Relaxed structures from a DFT study of Y on Al's site next to Y on Al's site in Al2O3 (R-3c)

They can include metastable forms, forms that only their symmetry keeps from distorting, and reference structures, such as a clean host or a free molecule. Many lattices were held, and may come from another functional. Learned potentials proposed many of the starting structures, and made any amorphous part.

A supercell with the defect (74 Al, 114 O and 2 Y atoms, charge +2, net moment 2 μB), relaxed in HSE06:
190
Lattice="4.7596 10.9917 -4.3321 7.1393 -9.6178 -4.3321 -11.8989 -1.374 -4.3321" pbc="T T T"
Al -0.006 0.001 -11.091
Al -0.009 -2.742 -10.583
Al -2.38 1.365 -10.592
Al 2.371 1.381 -10.596
O 1.653 -2.865 -9.757
O 4.027 -1.267 -9.753
O -0.733 -1.248 -9.759
O -3.304 0.001 -9.763
O 1.451 0.009 -9.777
O 6.213 0.001 -9.767
O -0.723 1.278 -9.782
O -3.105 2.857 -9.767
O -0.932 4.117 -9.757
O -3.107 -5.367 -9.739
O -0.918 -4.121 -9.748
O -3.099 -2.847 -9.74
O 4.019 1.261 -9.748
O 1.644 2.846 -9.748
O -3.12 5.367 -9.747
Al 2.367 -1.361 -8.956
Al -4.745 -5.471 -8.886
Al -0.017 -5.491 -8.904
Al -2.382 -1.361 -8.872
Al 7.125 -1.367 -8.898
Al -4.758 2.739 -8.938
Al 4.726 2.749 -8.887
Al -0.001 2.753 -8.916
Al -2.409 6.859 -8.906
Al 2.387 -4.136 -8.454
Al 0.006 0.023 -8.461
Al -4.748 -8.198 -8.394
Al -2.38 -4.108 -8.421
Al -4.766 -0.001 -8.438
Al 4.767 0.02 -8.437
Al 9.539 -0.025 -8.398
Al -2.383 4.133 -8.441
Al 2.361 4.09 -8.417
Al -4.774 8.238 -8.417
O -3.87 -9.617 -7.622
O -6.41 -8.367 -7.617
O -1.691 -8.353 -7.578
O -4.028 -6.744 -7.563
O 0.661 -6.731 -7.563
O -6.221 -5.499 -7.583
O -1.478 -5.472 -7.558
O 3.33 -5.51 -7.603
O 0.753 -4.255 -7.597
O -4.04 -4.236 -7.584
O 5.5 -4.116 -7.584
O -6.425 -2.632 -7.589
O -1.59 -2.648 -7.613
O 3.116 -2.64 -7.585
O 7.88 -2.609 -7.574
O -3.878 -1.383 -7.605
O 0.953 -1.358 -7.627
O 10.445 -1.385 -7.576
O 5.693 -1.337 -7.588
O -6.415 -0.104 -7.585
O 3.122 -0.089 -7.61
O 7.88 -0.091 -7.61
O -1.648 -0.032 -7.645
O -4.053 1.513 -7.623
O 0.742 1.489 -7.596
O 5.485 1.493 -7.585
O 10.246 1.486 -7.623
O -6.244 2.745 -7.597
O 8.071 2.737 -7.609
O -1.449 2.774 -7.594
O 3.303 2.751 -7.578
O -4.039 4.013 -7.59
O 0.725 3.996 -7.573
O 5.475 4.017 -7.565
O -6.415 5.602 -7.588
O -1.667 5.603 -7.577
O 3.098 5.577 -7.57
O -3.843 6.87 -7.583
O -6.419 8.124 -7.583
O -1.665 8.127 -7.58
O -4.066 9.725 -7.58
O 0.9 6.835 -7.539
Al -4.791 -2.768 -6.763
Al 0.055 -2.777 -6.842
Al -2.379 1.443 -6.814
Al -4.771 5.501 -6.755
Al -7.13 -6.881 -6.746
Al -2.395 -6.864 -6.726
Al 2.287 -6.8 -6.706
Al 4.785 -2.69 -6.731
Al 9.525 -2.742 -6.725
Al -7.171 1.368 -6.74
Al 2.39 1.4 -6.749
Al 7.138 1.373 -6.746
Al -0.022 5.47 -6.73
Al 4.749 5.476 -6.723
Al -2.429 9.596 -6.746
Al -7.143 -1.363 -6.266
Al 2.458 -1.289 -6.343
Al 0.011 2.722 -6.258
Al -4.856 2.751 -6.319
Al 4.768 2.75 -6.252
Al -2.371 6.874 -6.269
Al 2.285 -9.584 -6.237
Al -4.777 -5.492 -6.247
Al -0.046 -5.493 -6.244
Al 4.81 -5.436 -6.226
Al 7.159 -1.359 -6.249
Al -9.512 2.783 -6.25
Al 2.351 6.819 -6.236
Al 7.142 6.86 -6.226
Y -2.329 -1.295 -5.906
O 1.652 -2.813 -5.612
O 4.037 -9.685 -5.55
O 3.866 -6.893 -5.506
O -0.886 1.28 -5.459
O -3.134 2.734 -5.546
O 1.608 -8.109 -5.358
O -0.943 -6.87 -5.403
O -3.131 -5.653 -5.399
O 1.645 -5.595 -5.408
O 6.439 -5.594 -5.364
O -5.562 -4.033 -5.425
O -0.714 -4.001 -5.388
O 4.041 -4.002 -5.407
O -3.427 -2.973 -5.376
O -8.061 -2.746 -5.416
O 6.223 -2.73 -5.408
O -0.268 -1.614 -5.378
O -10.244 -1.501 -5.409
O -5.484 -1.479 -5.428
O 4.05 -1.469 -5.434
O -7.899 0.113 -5.423
O 1.738 0.123 -5.433
O 6.412 0.121 -5.431
O -3.345 0.509 -5.404
O -10.45 1.373 -5.414
O -5.777 1.415 -5.426
O 3.856 1.389 -5.414
O 1.654 2.631 -5.406
O 6.414 2.639 -5.436
O -7.905 2.652 -5.401
O -5.5 4.233 -5.426
O -0.726 4.235 -5.426
O 4.026 4.233 -5.409
O -3.303 5.501 -5.42
O 1.452 5.481 -5.391
O 6.212 5.492 -5.421
O -0.729 6.76 -5.411
O 4.027 6.755 -5.433
O 1.64 8.347 -5.414
O 6.421 8.337 -5.4
O 3.831 9.577 -5.402
Al 4.762 -8.247 -4.573
Al -9.537 -0.013 -4.573
Al 0.168 -0.012 -4.57
Al 4.775 0.009 -4.578
Al 2.385 4.121 -4.561
Al 4.768 8.219 -4.555
Al -2.404 -4.224 -4.543
Al 2.444 -4.187 -4.513
Al -4.936 0.049 -4.549
Al -2.318 4.26 -4.523
Al 2.35 -6.906 -4.071
Al -4.794 -2.802 -4.093
Al 4.777 -2.744 -4.09
Al -7.208 1.401 -4.085
Al 2.427 1.387 -4.096
Al 0.033 5.528 -4.075
Al 4.75 5.493 -4.09
Al -0.046 -2.795 -3.949
Y -2.354 1.371 -3.577
O -3.993 -1.238 -3.35
O -1.309 -0.392 -3.36
O 3.115 -5.423 -3.259
O 0.945 -4.132 -3.262
O -1.699 -2.917 -3.26
O 3.129 -2.893 -3.253
O -6.325 -0.039 -3.264
O 3.315 0.002 -3.25
O 0.726 1.237 -3.267
O 0.854 -1.337 -3.226
O -4.384 1.291 -3.198
O 3.099 2.866 -3.244
O -1.468 3.171 -3.229
O 0.963 4.155 -3.232
O 3.117 5.397 -3.245
Al -2.415 -1.474 -2.358
Al 2.45 -1.398 -2.389
Al 0.093 2.791 -2.374
Al 0.049 -0.096 -1.924
O -0.805 1.439 -1.258
